{"formula": "low-density a-InGaZnO₄ (ρ = 5.53 g/cm³)", "case": "Zn atom (bonded to 5 O; 3.50 Å from the defect) at an O vacancy holding one H (charge +1; as H on metal; the missing O was bonded to 2 In, 1 Ga and 1 Zn; nearest metals Ga at 1.8 Å, In at 2.2 Å, In at 2.6 Å, Zn at 3.6 Å and Zn at 3.7 Å)", "xc": "r2SCAN", "remark": "not checked against measurements; a learned potential made the glass; includes a lasting rearrangement of the glass; without the cell's charged background, about 0.2 eV higher per unit of positive charge; with the core hole its sign may differ", "Zn 1s binding energy shift without final-state effects, relative to the Zn average in the defect-free film [eV]": -0.84, "initial-state Zn 1s core-level binding energy shift relative to the same atom in the defect-free structure [eV]": -0.30}
{"formula": "dried amorphous SiO2, with strained, exposed Si and 1.4 free OH per nm²", "case": "C atom (bonded to 2 H and 2 C) of intact adsorbed (2,4-dimethylpentadienyl)(ethylcyclopentadienyl)ruthenium, coverage 0.69 per nm²", "xc": "r2SCAN ΔSCF on r2SCAN+rVV10 geometries", "remark": "not checked against measurements; one small patch, and a learned potential made the glass; the surface is metastable, as it has a lower form", "core-level C 1s binding-energy shift (relative to C bonded to 2 H and 2 C in gaseous Ru(EtCp)(dmpd)) [eV]": 1.74, "initial-state part of the C 1s shift (relative to C bonded to 2 H and 2 C in gaseous Ru(EtCp)(dmpd)) [eV]": 2.22, "final-state (screening) part of the C 1s shift (relative to C bonded to 2 H and 2 C in gaseous Ru(EtCp)(dmpd)) [eV]": -0.48}